DFT results

Task: estimate the r2SCAN+U result for Sr2FeHfO6 (P4/mmm, no. 123).
Answer: lightness (L*) 46, redness (a*) 1, CIE b* -12 and metric chroma C*_ab 12

Task: estimate the r2SCAN+rVV10 result for NbTe3 (Cmcm, no. 63).
Answer: lightness (L*) 70, redness (a*) 1, CIE b* -6 and metric chroma C*_ab 6

Q: What does r2SCAN give for Y2RhZn (P4/mmm, no. 123)?
A: The lightness (L*) is 72, the redness (a*) is 5, the CIE b* is 0.00 and the metric chroma C*_ab is 5.

Task: estimate the r2SCAN result for LaMgPd2Ga2 (P-3m1, no. 164).
Answer: lightness (L*) 80, redness (a*) 2, CIE b* 11 and metric chroma C*_ab 11

Q: What does r2SCAN give for ScRhIrSi2 (I-4m2, no. 119)?
A: The lightness (L*) is 77, the redness (a*) is -4, the CIE b* is 8 and the metric chroma C*_ab is 9.

Q: What does r2SCAN give for Sc3Mg3PdPt2 (P-62m, no. 189)?
A: The lightness (L*) is 82, the redness (a*) is -1, the CIE b* is 10 and the metric chroma C*_ab is 10.

Q: What does r2SCAN give for TcAuAl2 (P4/mmm, no. 123)?
A: The lightness (L*) is 73, the redness (a*) is 3, the CIE b* is 15 and the metric chroma C*_ab is 16.

Q: What does r2SCAN give for Sr2Cu4Zn3Ga (P-4m2, no. 115)?
A: The lightness (L*) is 90, the redness (a*) is -1, the CIE b* is 3 and the metric chroma C*_ab is 3.

Task: estimate the r2SCAN result for AgAu7Ga3 (C2/m).
Answer: lightness (L*) 89, redness (a*) 0.00, CIE b* 5 and metric chroma C*_ab 5

Task: estimate the r2SCAN result for V3PtBe8 (P3m1, no. 156).
Answer: lightness (L*) 78, redness (a*) 0.00, CIE b* 0.00 and metric chroma C*_ab 0.00

Task: estimate the r2SCAN result for Zr4PtAl (I422, no. 97).
Answer: lightness (L*) 80, redness (a*) 3, CIE b* 2 and metric chroma C*_ab 4

Task: estimate the r2SCAN+rVV10 result for Y6SiAs2Te3 (C2/m, no. 12).
Answer: lightness (L*) 62, redness (a*) 1, CIE b* -1 and metric chroma C*_ab 2

Q: What does r2SCAN give for Ag5Au2Sn (Pbam, no. 55)?
A: The lightness (L*) is 91, the redness (a*) is -2, the CIE b* is 4 and the metric chroma C*_ab is 4.

Q: What does r2SCAN give for SrNiSnAs (Cmcm)?
A: The lightness (L*) is 75, the redness (a*) is -2, the CIE b* is 7 and the metric chroma C*_ab is 7.

Q: What does r2SCAN give for Y2Pd5Ga5 (Pmmm, no. 47)?
A: The lightness (L*) is 73, the redness (a*) is 8, the CIE b* is 3 and the metric chroma C*_ab is 9.

Q: What does r2SCAN give for Th2CoC (Cmcm, no. 63)?
A: The lightness (L*) is 80, the redness (a*) is 1, the CIE b* is 2 and the metric chroma C*_ab is 2.

Task: estimate the r2SCAN result for Y2CoAl8 (P4/mmm, no. 123).
Answer: lightness (L*) 79, redness (a*) -1, CIE b* 1 and metric chroma C*_ab 1

Task: estimate the r2SCAN+rVV10 result for Sr3Sb2O (Cmcm, no. 63).
Answer: lightness (L*) 66, redness (a*) -3, CIE b* 22 and metric chroma C*_ab 23

Q: What does r2SCAN+rVV10 give for AgSnSb2Te4 (P2/m, no. 10)?
A: The lightness (L*) is 89, the redness (a*) is 0.00, the CIE b* is -2 and the metric chroma C*_ab is 2.

Q: What does r2SCAN give for PaNi2H6 (P6/mmm, no. 191)?
A: The lightness (L*) is 70, the redness (a*) is -3, the CIE b* is 1 and the metric chroma C*_ab is 3.

Task: estimate the r2SCAN result for Pd5BiSb (P4/mmm).
Answer: lightness (L*) 80, redness (a*) 2, CIE b* 7 and metric chroma C*_ab 7

Task: estimate the r2SCAN result for LiPd6Bi (P4/mmm, no. 123).
Answer: lightness (L*) 84, redness (a*) 1, CIE b* 2 and metric chroma C*_ab 2

Task: estimate the r2SCAN result for ZrTi2AgN (P4/mmm, no. 123).
Answer: lightness (L*) 76, redness (a*) 2, CIE b* -3 and metric chroma C*_ab 4

Task: estimate the r2SCAN result for Zr3Rh4 (R-3, no. 148).
Answer: lightness (L*) 77, redness (a*) 0.00, CIE b* 2 and metric chroma C*_ab 2

Task: estimate the r2SCAN result for ScHf2Zr3N6 (C2/m).
Answer: lightness (L*) 95, redness (a*) -5, CIE b* 16 and metric chroma C*_ab 16

Task: estimate the r2SCAN result for ScNi4In (F-43m, no. 216).
Answer: lightness (L*) 77, redness (a*) 2, CIE b* 3 and metric chroma C*_ab 4

Task: estimate the r2SCAN result for Ca5MgCu2 (Immm, no. 71).
Answer: lightness (L*) 88, redness (a*) -1, CIE b* 6 and metric chroma C*_ab 6

Task: estimate the r2SCAN result for Pd3Cu2Sn (Cmmm, no. 65).
Answer: lightness (L*) 81, redness (a*) -1, CIE b* 7 and metric chroma C*_ab 7

Q: What does r2SCAN give for Zr6AgAs2 (P-62m, no. 189)?
A: The lightness (L*) is 79, the redness (a*) is -1, the CIE b* is 6 and the metric chroma C*_ab is 6.

Task: estimate the r2SCAN+rVV10 result for C6H8FeN10O2S2 (C2/c, no. 15).
Answer: lightness (L*) 42, redness (a*) -1, CIE b* -3 and metric chroma C*_ab 3

Task: estimate the r2SCAN result for Y2CuAg (Amm2).
Answer: lightness (L*) 81, redness (a*) 3, CIE b* 14 and metric chroma C*_ab 15

Q: What does r2SCAN give for Mg2ZrIr3 (Cmmm, no. 65)?
A: The lightness (L*) is 78, the redness (a*) is 1, the CIE b* is 7 and the metric chroma C*_ab is 7.